First-principles data

Compound & Space group & Case & Method & Remark & Result \\
\hline
TiZr$_8$ & P6/mmm & - & r2SCAN+rVV10 & - & density of states within about 0.4 eV of the Fermi level 0.978 states/eV per atom \\
Zr7CN6 & C2/m & - & SOGGA & - & density of states within about 0.4 eV of the Fermi level 0.317 states/eV per atom \\
HfSnS$_3$Te & P3m1 & - & rVV10 & doubtful & density of states within about 0.4 eV of the Fermi level 0.384 states/eV per atom \\
orthorhombic Pt$_3$Si & - & - & BEEF-vdW & - & density of states within about 0.4 eV of the Fermi level 0.314 states/eV per atom \\
Mn$_4$C & Pm$\bar{3}$m & neutral Mn vacancy ($\mathrm{V_{Mn}}$) (12-fold site), 40-atom cell & r²SCAN & - & density of states within about 0.4 eV of the Fermi level 0.768 states/eV per atom; spin polarisation near the Fermi level -29.76 % \\
ZrNb$_3$C$_4$ & R$\bar{3}$m & neutral Zr vacancy ($\mathrm{V_{Zr}}$), 32-atom cell & GGA-PBEsol & - & density of states within about 0.4 eV of the Fermi level 0.334 states/eV per atom \\
W$_2$B & I4/mcm & - & TM & - & density of states within about 0.4 eV of the Fermi level 0.536 states/eV per atom \\
La2Cu3Pd3Al & P1 & - & GGA-PBEsol & - & density of states within about 0.4 eV of the Fermi level 0.501 states/eV per atom \\
Ti$_2$WSi$_2$ & P4/mbm & neutral Ti vacancy ($\mathrm{V_{Ti}}$), 30-atom cell & r2SCAN+SOC & - & density of states within about 0.4 eV of the Fermi level 0.436 states/eV per atom \\
GaAl$_2$N$_2$As & P1 & neutral Cu interstitial ($\mathrm{Cu_{i}}$), 24-atom cell & v2-sregTM & - & density of states within about 0.4 eV of the Fermi level 0.116 states/eV per atom \\
1T-HfTe$_2$ & - & substitutional I on the Te site ($\mathrm{I_{Te}}$), 1 in 18 & rVV10 & - & density of states within about 0.4 eV of the Fermi level 0.317 states/eV per atom \\
Hf$_6$HgBi$_2$ & P$\bar{6}$2m & - & r²SCAN & - & density of states within about 0.4 eV of the Fermi level 0.508 states/eV per atom \\
TaW$_3$S$_7$Te & P3m1 & neutral S self-interstitial ($\mathrm{S_{i}}$), 36-atom cell & r2SCAN+D3(BJ) & doubtful: the cells may differ in a second way, such as a distortion that only some of them made, so their differences needn't come from the stated change & density of states within about 0.4 eV of the Fermi level 0.204 states/eV per atom \\
RuAlO$_4$ & P2$_1$/c & - & r²SCAN & - & density of states within about 0.4 eV of the Fermi level 0.253 states/eV per atom; spin polarisation near the Fermi level 31.61 %; largest spin moment on one atom 1.629 μB \\
Nb3ReSe8 & - & Nb-site Ta (Ta_{Nb}) (site 3 of 3) in a sheet, 1 in every 9 substituted & GGA-PBEsol & - & density of states within about 0.4 eV of the Fermi level 0.429 states/eV per atom; net spin moment of the cell 0.000 μB; largest spin moment on one atom 0.000 μB \\
Sc2Ge2Te5 & R3m & - & rVV10 & - & density of states within about 0.4 eV of the Fermi level 0.230 states/eV per atom \\
Fe$_3$Te$_4$ & R$\bar{3}$ & - & GGA-PBEsol & - & density of states within about 0.4 eV of the Fermi level 0.752 states/eV per atom; spin polarisation near the Fermi level 22.62 %; largest spin moment on one atom 1.547 μB \\
V$_6$PdAl & Pm$\bar{3}$ & - & HSE & - & density of states within about 0.4 eV of the Fermi level 0.829 states/eV per atom \\
Rh$_4$Zn$_2$SnSi & P4/mmm & substitutional Sb on the Sn site ($\mathrm{Sb_{Sn}}$), 1 in 4 & HSE & - & density of states within about 0.4 eV of the Fermi level 0.247 states/eV per atom \\
La2Rh3Ge & R-3m & neutral Rh vacancy, 24-atom cell & OFR2 & - & density of states within about 0.4 eV of the Fermi level 0.582 states/eV per atom \\
MgSc$_2$Au & P4/mmm & substitutional Ag on the Mg site ($\mathrm{Ag_{Mg}}$), 1 in 8 & r²SCAN & - & density of states within about 0.4 eV of the Fermi level 0.609 states/eV per atom \\
gamma′-Pt$_3$Al & - & substitutional Mn on the Pt site ($\mathrm{Mn_{Pt}}$), 1 in 24 & r2SCAN+rVV10 & - & density of states within about 0.4 eV of the Fermi level 0.505 states/eV per atom; spin polarisation near the Fermi level 10.36 %; net spin moment of the cell 4.414 μB; largest spin moment on one atom 3.970 μB \\
In$_6$N$_3$PAs$_2$ & P3m1 & substitutional Mg on the In site ($\mathrm{Mg_{In}}$) (site 1 of 6), 1 in 18 & r²SCAN & - & density of states within about 0.4 eV of the Fermi level 0.141 states/eV per atom \\
Pt$_3$Pd$_3$Ge$_2$Si & P$\bar{6}$ & - & r²SCAN & - & density of states within about 0.4 eV of the Fermi level 0.212 states/eV per atom \\
Mo2P3 & P-6m2 & As substituting for P (6-fold site), 1 in 21 & GGA-PBEsol & - & density of states within about 0.4 eV of the Fermi level 0.222 states/eV per atom \\
Hf$_2$TiGe$_2$ & P4/mbm & - & HSE & - & density of states within about 0.4 eV of the Fermi level 0.556 states/eV per atom \\
La$_3$Au$_2$Ag$_3$ & P$\bar{6}$2m & neutral antisite Au on the Ag sublattice ($\mathrm{Au_{Ag}}$), 24-atom cell & HSEsol & - & density of states within about 0.4 eV of the Fermi level 0.605 states/eV per atom \\
Ag2CuSbS4 & I-42m & - & HSE & doubtful: the average over energy may be far from the value at the Fermi level itself, and can even change the other way & density of states within about 0.4 eV of the Fermi level 0.017 states/eV per atom \\
Sn$_5$Ge$_9$ & Cm & neutral Sn vacancy ($\mathrm{V_{Sn}}$) (site 2 of 5), 42-atom cell & SG4 & - & density of states within about 0.4 eV of the Fermi level 0.231 states/eV per atom \\
MgSc$_2$TaN$_4$ & P2/m & neutral Sc vacancy ($\mathrm{V_{Sc}}$) (site 2 of 2), 32-atom cell & r²SCAN & - & density of states within about 0.4 eV of the Fermi level 0.053 states/eV per atom \\
Mg$_4$CuO$_5$ & I4/mmm & substitutional Sb on the Cu site ($\mathrm{Sb_{Cu}}$), 1 in 5 & r²SCAN & - & density of states within about 0.4 eV of the Fermi level 0.076 states/eV per atom; spin polarisation near the Fermi level -70.77 %; net spin moment of the cell 1 μB; largest spin moment on one atom 0.195 μB \\
W2Mo2Si6GeC9 & R3m & middle pair & rev-vdW-DF2 & - & density of states within about 0.4 eV of the Fermi level 0.348 states/eV per atom \\